Relaxed structures from a DFT study of an O vacancy near the interface of GeO2 on Ge(001)

They can include metastable forms and reference structures, such as a clean host or a free molecule. Learned potentials proposed many of the starting structures, and made any amorphous part.

A periodic cell (Ge124H6O62), relaxed in r2SCAN:
192
Lattice="11.3532 0 0 0 11.3532 0 0.4811 -0.3806 28.5721" pbc="T T T"
O 4.994 4.822 0.114
H 4.331 9.285 0.056
O 5.764 0.558 0.585
O 3.153 2.816 0.826
O 8.576 8.222 0.789
H 11.135 5.407 0.986
Ge 7.191 1.349 1.315
Ge 2.019 7.424 1.286
Ge 9.757 9.467 1.32
Ge 1.971 1.635 1.455
Ge 4.271 4.018 1.517
Ge 10.176 4.348 1.529
Ge 3.854 9.161 1.485
Ge 7.449 7.105 1.656
Ge 2.94 5.629 2.75
Ge 0.193 8.392 2.661
Ge 3.059 11.171 2.716
Ge 8.597 11.182 2.654
Ge 0.18 2.744 2.758
Ge 5.913 2.782 2.832
Ge 5.732 8.351 2.853
Ge 8.746 5.594 3.024
Ge 10.07 1.258 4.09
Ge 4.496 1.249 4.163
Ge 1.554 4.19 4.196
Ge 1.526 9.872 4.151
Ge 7.187 9.852 4.175
Ge 7.265 4.164 4.311
Ge 4.398 6.903 4.276
Ge 10.221 7.041 4.268
Ge 3.03 2.721 5.532
Ge 8.714 2.69 5.602
Ge 2.967 8.421 5.582
Ge 8.685 8.454 5.569
Ge 0.12 11.252 5.588
Ge 5.822 5.543 5.708
Ge 0.208 5.58 5.685
Ge 5.862 11.253 5.664
Ge 1.584 1.326 6.965
Ge 10.113 4.138 7.032
Ge 7.284 7.023 7.008
Ge 4.41 9.82 7.019
Ge 10.078 9.843 7.042
Ge 7.296 1.31 7.06
Ge 4.407 4.099 7.062
Ge 1.615 7.002 7.073
Ge 2.995 -0.089 8.403
Ge 0.2 2.728 8.429
Ge 8.683 5.584 8.414
Ge 0.154 8.408 8.448
Ge 5.859 8.421 8.435
Ge 8.695 -0.097 8.488
Ge 5.86 2.715 8.465
Ge 3.027 5.567 8.475
Ge 7.28 4.178 9.842
Ge 1.602 9.832 9.825
Ge 4.414 1.303 9.86
Ge 10.144 1.324 9.872
Ge 1.597 4.138 9.875
Ge 4.474 6.988 9.869
Ge 10.078 6.987 9.87
Ge 7.255 9.839 9.887
Ge 8.724 2.788 11.241
Ge 3.05 8.44 11.24
Ge 0.21 -0.125 11.26
Ge 5.816 -0.103 11.291
Ge 3.04 2.74 11.303
Ge 5.875 5.562 11.294
Ge 11.507 5.552 11.259
Ge 8.666 8.415 11.307
Ge 7.256 1.394 12.601
Ge 1.623 6.983 12.582
Ge 1.637 1.266 12.686
Ge 4.468 4.163 12.742
Ge 10.12 4.157 12.737
Ge 7.241 6.991 12.742
Ge 10.14 9.833 12.684
Ge 4.421 9.834 12.751
Ge 8.671 -0.013 13.962
Ge 0.266 8.367 14.034
Ge 11.566 2.655 14.072
Ge 2.992 5.614 14.067
Ge 8.711 5.626 14.148
Ge 3.04 -0.085 14.207
Ge 5.913 2.745 14.157
Ge 5.776 8.378 14.189
Ge 1.649 4.093 15.418
Ge 7.333 9.86 15.359
Ge 10.085 1.297 15.484
Ge 10.238 6.989 15.518
Ge 4.557 1.273 15.623
Ge 7.287 4.239 15.59
Ge 1.543 9.821 15.559
Ge 4.189 7.067 15.668
Ge 9.24 8.966 16.562
Ge 11.005 10.763 16.746
Ge 9.006 3.013 16.842
Ge 11.452 5.304 16.825
Ge 6.023 -0.21 16.926
Ge 3.354 3.033 16.86
Ge 5.607 5.51 16.877
Ge 2.8 8.575 17.296
O 10.205 4.181 17.408
O 4.5 4.252 17.49
H 6.893 0.648 17.847
H 0.891 5.739 18.041
O 6.344 6.465 18.199
O 8.49 8.683 18.174
O 2.576 2.419 18.326
O 8.521 2.247 18.375
Ge 4.628 9.785 18.41
O 11.552 11.001 18.396
O 1.759 7.992 18.699
O 3.852 -0.242 19.284
O 10.541 6.784 19.357
O 6.692 3.95 19.564
Ge 9.235 7.969 19.562
O 5.433 8.781 19.647
Ge 6.258 7.25 19.763
Ge 10.438 -0.167 19.854
Ge 8.194 3.069 19.881
Ge 0.521 7.868 19.9
Ge 2.571 2.981 19.975
O 1.025 3.748 20.216
O 3.769 4.226 20.226
O 10.531 9.114 20.165
O 9.536 4.08 20.331
O 7.867 7.465 20.489
Ge 5.426 4.439 20.696
Ge 3.868 0.271 20.943
O 5.53 6.168 20.937
O 0.518 0.073 20.982
O 2.823 1.66 21.086
O 7.925 1.935 21.173
Ge 10.984 3.791 21.27
O 5.506 0.721 21.363
O 1.146 7.492 21.479
O 3.439 10.256 21.926
Ge 6.462 1.957 22.131
O 5.768 3.568 22.172
O 10.821 2.406 22.291
O 11.043 5.162 22.317
Ge 11.482 0.794 22.508
O 5.657 8.436 22.589
Ge 0.409 6.636 22.843
O 10.2 -0.188 23.169
Ge 4.4 9.536 23.19
O 10.393 7.471 23.59
O 1.413 0.859 23.7
O 3.393 2.854 23.66
O 7.665 6.412 23.718
O 6.899 1.6 23.765
Ge 6.095 7.205 23.79
O 4.656 6.173 23.994
O 1.705 6.278 23.959
H 3.876 3.577 24.076
O 3.214 8.664 24.131
O 5.026 10.85 24.158
O 7.944 10.413 24.53
Ge 6.569 0.131 24.642
Ge 2.081 2.196 24.599
Ge 9.198 6.682 24.631
Ge 3.186 6.983 24.594
Ge 9.577 -0.284 24.796
O 0.872 3.442 24.815
O 9.986 5.209 25.155
O 6.036 8.27 25.193
H 9.589 1.016 25.573
O 10.411 9.763 25.599
Ge 11.222 4.268 25.968
O 8.72 7.606 26.049
O 2.751 1.548 26.082
O 6.45 0.665 26.305
O 3.099 6.768 26.328
O 1.671 10.188 26.465
Ge 7.084 8.009 26.553
O 10.382 2.981 26.822
O 11.781 7.717 26.919
Ge 11.502 9.44 26.891
Ge 2.639 0.137 27.086
O 0.902 5.074 27.142
O 6.372 6.597 27.288
Ge 1.717 6.622 27.426
O 4.193 10.754 27.43
O 6.914 9.45 27.528
Ge 5.931 10.927 27.554
O 8.105 4.337 27.658
Ge 9.339 3.208 28.223
Ge 6.939 5.402 28.443
O 10.818 9.914 28.436
O 1.782 0.595 28.541
O 8.588 1.635 28.522

A periodic cell (Ge248H12O125), relaxed in HSE06:
385
Lattice="11.3532 11.3532 0 -11.3532 11.3532 0 0.4811 -0.3806 28.5721" pbc="T T T"
O -0.794 10.263 0.01
O -3.207 13.364 -0.001
H -7.035 9.301 0.056
H 4.303 9.322 0.062
O -6.371 16.214 0.135
O 5.019 16.193 0.151
O -5.537 11.87 0.566
O 5.78 11.902 0.552
O -2.739 8.243 0.817
O -8.202 14.181 0.839
O -2.786 19.587 0.798
O 3.164 14.187 0.859
H -0.184 5.424 1.035
H -0.205 16.786 1.005
Ge 2 7.435 1.29
Ge -4.155 12.69 1.328
Ge 7.183 12.706 1.3
Ge 2.018 18.766 1.288
Ge -1.597 20.826 1.298
Ge -1.558 9.463 1.386
Ge -9.378 12.992 1.445
Ge -1.165 4.36 1.529
Ge -7.496 9.159 1.491
Ge 3.841 9.173 1.496
Ge 1.968 13.013 1.456
Ge -7.09 15.385 1.519
Ge 4.279 15.387 1.537
Ge -1.175 15.725 1.534
Ge -3.882 7.122 1.648
Ge -3.909 18.467 1.651
Ge 8.595 11.19 2.641
Ge 0.171 2.736 2.749
Ge 0.196 8.368 2.72
Ge -8.299 11.167 2.717
Ge -2.748 11.19 2.678
Ge 3.038 11.176 2.723
Ge 0.187 19.742 2.652
Ge 2.921 5.638 2.752
Ge -5.454 14.128 2.827
Ge 0.169 14.109 2.76
Ge 5.904 14.123 2.837
Ge 2.933 16.991 2.765
Ge -5.611 8.357 2.853
Ge 5.724 8.359 2.854
Ge -2.614 5.585 3.024
Ge -2.621 16.95 3.026
Ge -9.84 9.872 4.144
Ge -1.282 12.618 4.098
Ge 10.065 12.605 4.083
Ge 1.537 4.186 4.191
Ge -4.17 9.858 4.182
Ge 1.52 9.875 4.172
Ge 7.18 9.863 4.165
Ge -6.865 12.598 4.165
Ge 4.483 12.599 4.169
Ge 1.54 15.549 4.199
Ge -4.097 4.155 4.312
Ge 4.388 6.909 4.272
Ge -1.145 7.013 4.296
Ge -4.102 15.511 4.308
Ge 4.401 18.265 4.275
Ge -1.145 18.397 4.266
Ge -8.337 14.073 5.533
Ge 3.015 14.079 5.538
Ge -2.642 2.682 5.603
Ge -8.395 8.422 5.58
Ge -2.684 8.447 5.579
Ge 2.963 8.419 5.594
Ge 0.107 11.257 5.605
Ge -2.645 14.044 5.606
Ge -2.684 19.81 5.568
Ge 0.106 22.6 5.591
Ge 0.2 5.561 5.706
Ge 5.852 11.249 5.668
Ge -5.502 11.25 5.673
Ge -5.545 16.895 5.703
Ge 0.195 16.939 5.691
Ge 5.812 16.894 5.707
Ge -1.253 4.121 7.045
Ge -4.088 7.017 7.015
Ge -6.958 9.818 7.022
Ge -1.295 9.844 7.045
Ge 4.403 9.816 7.027
Ge -9.786 12.678 6.963
Ge 1.567 12.688 6.972
Ge -1.253 15.493 7.035
Ge -4.085 18.373 7.005
Ge -1.294 21.196 7.043
Ge 1.606 6.998 7.08
Ge -4.066 12.663 7.061
Ge 7.286 12.66 7.06
Ge -6.96 15.452 7.059
Ge 4.392 15.457 7.063
Ge 1.605 18.36 7.075
Ge 0.183 2.715 8.448
Ge -2.687 5.577 8.417
Ge -5.515 8.413 8.446
Ge 0.138 8.409 8.449
Ge 5.847 8.411 8.447
Ge -8.379 11.26 8.405
Ge 2.977 11.263 8.401
Ge 0.18 14.085 8.447
Ge -2.686 16.937 8.418
Ge 3.01 5.556 8.486
Ge 8.679 11.25 8.501
Ge -2.678 11.253 8.501
Ge -5.508 14.067 8.466
Ge 5.844 14.067 8.464
Ge 3.007 16.918 8.485
Ge 0.137 19.763 8.453
Ge -4.099 4.179 9.842
Ge -9.774 9.835 9.835
Ge 1.581 9.837 9.825
Ge -6.957 12.651 9.85
Ge 4.39 12.657 9.848
Ge -4.095 15.533 9.842
Ge -1.227 1.313 9.89
Ge 1.58 4.129 9.89
Ge -6.909 6.988 9.882
Ge -1.284 6.979 9.862
Ge 4.452 6.981 9.876
Ge -4.118 9.83 9.895
Ge 7.241 9.827 9.897
Ge -1.23 12.676 9.885
Ge 1.576 15.498 9.895
Ge -1.284 18.333 9.87
Ge -2.653 2.79 11.245
Ge 3.016 8.436 11.244
Ge 0.191 -0.132 11.29
Ge 3.019 2.714 11.31
Ge -5.51 5.556 11.302
Ge 0.138 5.557 11.271
Ge 5.847 5.552 11.305
Ge -8.341 8.439 11.263
Ge -2.693 8.4 11.301
Ge 8.659 8.396 11.313
Ge -5.57 11.243 11.293
Ge 0.194 11.23 11.277
Ge 5.782 11.246 11.28
Ge -2.655 14.144 11.252
Ge 3.016 14.081 11.309
Ge 0.138 16.918 11.292
Ge 1.594 6.993 12.607
Ge -4.135 12.742 12.589
Ge 7.21 12.75 12.574
Ge 1.588 18.359 12.639
Ge 1.627 1.253 12.719
Ge 4.431 4.144 12.739
Ge -1.253 4.161 12.739
Ge -4.12 6.98 12.725
Ge 7.228 6.975 12.738
Ge -1.221 9.81 12.682
Ge 4.38 9.838 12.745
Ge 10.125 9.807 12.699
Ge 1.618 12.622 12.711
Ge 4.425 15.51 12.742
Ge -6.974 9.84 12.767
Ge -1.256 15.51 12.753
Ge -2.704 11.326 13.919
Ge 8.624 11.327 13.906
Ge 0.217 2.685 14.082
Ge 2.962 5.601 14.073
Ge 0.237 8.366 14.085
Ge 0.211 14.035 14.104
Ge 5.87 14.085 14.14
Ge 2.964 16.963 14.097
Ge 0.227 19.73 14.127
Ge -2.676 5.61 14.152
Ge -5.572 8.379 14.151
Ge 5.764 8.38 14.151
Ge 2.999 11.251 14.237
Ge -5.496 14.062 14.151
Ge -2.685 16.951 14.167
Ge -8.363 11.239 14.278
Ge -4.043 9.875 15.321
Ge 7.285 9.881 15.323
Ge -1.278 12.607 15.435
Ge 10.067 12.617 15.389
Ge 1.616 4.13 15.479
Ge -1.173 6.981 15.536
Ge 1.608 15.486 15.5
Ge -4.086 4.186 15.569
Ge 4.246 7.03 15.609
Ge 1.55 9.783 15.635
Ge 4.521 12.628 15.614
Ge -4.102 15.516 15.571
Ge -1.191 18.326 15.56
Ge 4.267 18.394 15.621
Ge -6.836 12.617 15.654
Ge 1.541 21.133 15.707
Ge -2.192 8.946 16.575
Ge 9.145 8.956 16.564
Ge -0.414 10.745 16.744
Ge 10.885 10.767 16.73
Ge -2.383 2.921 16.791
Ge -2.415 14.252 16.822
Ge 3.323 3.043 16.9
Ge 0.009 5.301 16.878
Ge 5.623 5.466 16.863
Ge -5.333 11.132 16.92
Ge 6.016 11.174 16.913
Ge 3.339 14.386 16.88
Ge -0.018 16.635 16.901
Ge 5.634 16.825 16.883
Ge 2.926 8.46 17.232
O -1.226 4.124 17.329
O -1.275 15.477 17.339
Ge 2.928 19.767 17.27
O 4.481 4.258 17.497
O 4.493 15.6 17.472
H -4.444 11.985 17.825
H 6.915 12.04 17.795
O 6.381 6.433 18.146
O -2.987 8.723 18.146
H 0.631 5.722 18.192
O -5.004 6.398 18.215
O 8.397 8.821 18.173
H 0.591 17.004 18.233
O 8.488 13.533 18.326
O 2.524 2.453 18.361
Ge -6.68 9.726 18.399
Ge 4.675 9.753 18.372
O -0.112 11.311 18.406
O 10.884 11.435 18.379
O -2.859 13.519 18.376
O 2.636 13.742 18.366
O 2.048 18.808 18.547
O 1.999 7.675 18.588
O 3.798 10.978 19.307
O -7.422 11.069 19.275
O -0.707 18.855 19.34
O -0.74 7.44 19.398
O -5.907 8.707 19.629
O 5.502 8.748 19.578
O 6.728 15.233 19.557
O -4.603 15.282 19.564
Ge 6.336 7.226 19.703
Ge -2.207 8.382 19.666
Ge -2.186 19.753 19.671
Ge -5.035 7.207 19.765
Ge 0.834 8.187 19.817
Ge 8.244 14.378 19.823
Ge 0.936 19.296 19.815
Ge -0.04 10.422 19.914
Ge -3.114 14.386 19.863
O 1.094 21.027 19.88
Ge 2.58 2.951 20.029
Ge 11.074 10.753 19.962
Ge 2.659 14.306 20.01
O -1.754 4.03 20.21
O 3.83 4.139 20.246
O 3.837 15.565 20.236
O 1.099 15.001 20.313
O -1.728 15.357 20.27
O 1.087 3.747 20.397
O 7.925 7.46 20.429
O -1.68 9.895 20.382
O -3.455 7.5 20.476
O 9.673 9.845 20.515
Ge 5.494 15.743 20.705
Ge -5.876 15.78 20.676
O 5.577 6.153 20.864
Ge -7.414 11.591 20.925
Ge 3.975 11.563 20.93
O 0.111 0.717 20.991
O -5.709 6.106 20.959
O 0.67 11.523 21.041
O -8.533 12.914 21.045
O 3.013 12.997 21.098
O 8.041 13.245 21.129
O -3.378 13.291 21.185
Ge -0.392 3.929 21.289
O 5.635 11.975 21.286
O -5.807 12.108 21.345
Ge -0.34 15.063 21.285
O 1.225 18.668 21.413
O 1.218 7.685 21.464
O -7.848 10.248 21.933
O 3.494 10.24 21.946
O -0.418 5.463 22.057
Ge 6.573 13.217 22.07
Ge -4.846 13.325 22.126
O 5.844 14.805 22.133
O -5.518 14.937 22.16
O -0.598 13.677 22.291
O -0.283 16.417 22.346
O -0.624 2.787 22.579
O -5.679 8.404 22.572
O 5.656 8.386 22.582
Ge 0.2 12.162 22.589
Ge -0.126 1.125 22.666
Ge 0.434 6.786 22.751
Ge 0.446 17.911 22.788
Ge -6.91 9.506 23.193
Ge 4.422 9.486 23.207
O -0.879 11.014 23.294
O 10.038 11.398 23.282
O -0.932 18.756 23.515
O 3.411 2.819 23.634
O -0.9 7.564 23.624
O 1.568 12.348 23.642
O 1.261 1.004 23.715
O -3.639 6.413 23.67
O 6.982 12.855 23.708
O 3.41 14.447 23.705
O -3.679 17.734 23.695
O 1.713 6.282 23.831
Ge 6.093 7.147 23.764
Ge -5.218 7.177 23.754
O -4.472 12.979 23.771
O 1.727 17.618 23.938
H 3.906 3.56 23.995
O 4.652 6.126 23.961
O 4.697 17.508 23.994
O -8.091 8.63 24.127
O 5.064 10.808 24.143
O 3.247 8.621 24.159
O -6.273 10.814 24.152
H 3.987 15.045 24.188
O -3.356 10.466 24.409
Ge 2.107 2.233 24.619
Ge -2.11 6.694 24.574
Ge 3.175 6.924 24.553
Ge -4.749 11.488 24.616
Ge 6.586 11.451 24.646
Ge 2.155 13.668 24.612
Ge -2.142 18.028 24.58
Ge 3.212 18.301 24.572
O 7.948 10.361 24.655
Ge -1.753 11.102 24.804
O 0.827 14.773 24.831
Ge 9.554 11.054 24.927
O 1.051 3.57 24.961
O -1.314 5.207 25.042
O -5.25 8.244 25.149
O 6.022 8.206 25.161
O -1.374 16.582 25.188
H -1.785 12.495 25.401
O -0.811 21.109 25.523
H 9.547 12.272 25.826
O -1.138 9.902 25.899
Ge -0.133 4.319 25.976
O -2.609 7.55 26.023
O -8.555 12.833 26.03
Ge -0.144 15.627 25.981
O -2.63 19.003 25.962
O 2.85 13.003 26.069
O 3.059 6.638 26.273
O -4.826 11.967 26.291
O 6.411 12.025 26.286
O 3.104 18.077 26.302
O 1.575 10.421 26.363
Ge -4.234 7.975 26.522
Ge 7.092 8.008 26.505
O -9.62 10.136 26.514
O -0.98 3.015 26.79
O 0.557 7.855 26.819
O -0.986 14.349 26.834
Ge 0.18 9.545 26.94
O 0.461 19.051 26.947
Ge 0.193 20.766 26.884
Ge -8.667 11.465 27.081
Ge 2.652 11.591 27.057
O 0.91 16.413 27.142
O 0.735 5.202 27.216
O -4.961 6.584 27.268
O 6.427 6.593 27.262
Ge 1.707 6.665 27.41
O -7.106 10.759 27.415
O 4.164 10.777 27.41
Ge 1.746 17.945 27.421
O -4.425 9.406 27.498
O 6.865 9.444 27.471
Ge -5.371 10.895 27.538
Ge 5.905 10.928 27.532
O -3.24 4.338 27.671
O -3.274 15.654 27.696
Ge -1.997 3.221 28.212
Ge -2.012 14.56 28.24
Ge -4.4 5.411 28.438
Ge -4.415 16.76 28.44
O -0.554 21.248 28.392
O -9.528 11.957 28.516
O 1.805 12.033 28.513
O 8.607 13.011 28.542
